Computed values

Within PBEsol, the (001) surface of diamond-cubic Ge in Fd-3m (4.3 Å film, hydrogen-capped) is found to have a γ (relative to bulk and molecular H$_2$) of 0.588 J/m^2. An ultrathin sheet of Ga6 Se5 Te1 was studied in PBEsol, where its average two-dimensional elastic modulus E$_{2D}$ equals 68.42 N/m.